First-principles data

Q: What does GFN1-xTB (tight binding) give for rhombohedral ordered Sn0.5Ge0.5 (R3m) (+3% (0001) biaxial strain, out-of-plane dimension fixed)?
A: The strain-induced change in total energy is 17.15 meV/atom and the average in-plane stress (tensile positive) is 2.898 GPa.

Q: What does PBEsol give for orthorhombic ordered GaP0.5As0.5 (Pmn2_1) (uniaxial ε_[010] = +2.4%, ε⊥ = 0)?
A: The strain-induced change in total energy is 5.195 meV/atom and the uniaxial normal stress (compression negative) is 3.357 GPa.

Task: estimate the PET-OMat-S (machine-learned potential) result for Ni3Si (Pm-3m) (+2% biaxial strain in the (001) plane).
Answer: strain-induced change in total energy 8.103 meV/atom and average in-plane stress (tensile positive) 5.699 GPa

Task: estimate the PET-OMat-S (machine-learned potential) result for LaFe3B4O12 (R32) (+0.75% biaxial strain in the (0001) plane) (remark: not the ground state).
Answer: strain-induced change in total energy 1.289 meV/atom and average in-plane stress (tensile positive) 2.591 GPa

Q: What does MACE-MPA-0+D3(BJ) (machine-learned potential) give for tetragonal C7GeSi6 (I-4m2) ((100) in-plane biaxial strain of -3%)?
A: The strain-induced change in total energy is 32.27 meV/atom and the average in-plane stress (tensile positive) is -17.05 GPa.

Q: What does PBE give for antiperovskite Ca3SnO (Pm-3m) (+1.5% biaxial strain in the (001) plane, other dimensions held)?
A: The strain-induced change in total energy is 3.948 meV/atom and the average in-plane stress (tensile positive) is 1.840 GPa.

Task: estimate the PET-MAD-S 1.6 (machine-learned potential) result for trigonal Mo4N6WZr (P3m1) (uniaxial [1-100] strain of +1.2%).
Answer: strain-induced change in total energy 1.481 meV/atom and uniaxial normal stress (compression negative) 3.812 GPa

Task: estimate the LDA result for tetragonal ordered In0.25Sc0.5Al0.25N (P-4m2) ((001) in-plane biaxial strain of -0.75%).
Answer: strain-induced change in total energy 0.555 meV/atom and average in-plane stress (tensile positive) -0.916 GPa